Calculated properties

Calculations on Ga4PN3 (P63mc, hexagonal) with LDA (remark: doubtful: it includes the strain energy of another functional's geometry) yield a ΔH_mix relative to GaN (P63mc) and GaP (P63mc) of 160.0 meV atom⁻¹.
With LDA, we obtain for Ga2PN (Cm) a ΔH_mix relative to GaN (P63mc) and GaP (P63mc) of 234.4 meV atom⁻¹.